crystal; space group; case; measured; functional; remark; result
monoclinic Pd4PtSe; C2/m; -; -; PBEsol; without LO-TO splitting; maximum zone-center phonon frequency (no LO-TO splitting) 215 cm^-1
trigonal Mg2Al2Se5; P-3m1; shear strain of +3% between the [1-100] and [0001] directions; -; r2SCAN; -; orientationally averaged effective hole mass (harmonic average) 0.699 m_0
triclinic Cd2SiGeP3Bi; P1; -; -; r2SCAN; -; volume per atom 24 Å3/atom
BaZnCdGa2; Imm2; -; -; r²SCAN+SOC; -; DOS near E_F (about ±0.2 eV) 0.388 states/eV per atom
SnS2; Fd-3m; at 1 GPa; -; MN15-L; -; orientationally averaged effective hole mass (harmonic average) 0.862 m_0
C6H6AlIO2; P-1; -; -; LDA; doubtful: it includes the strain energy of another functional's geometry; ΔH_f -0.5 eV atom⁻¹
KTaO3; Pm-3m; started as Pm-3m; bulk modulus 230 GPa; WC; -; incompressibility 202 GPa
rhombohedral CdAsP; R3m; -; -; PET-OMAD-S (machine-learned potential); -; ΔH_f 0.2 eV atom⁻¹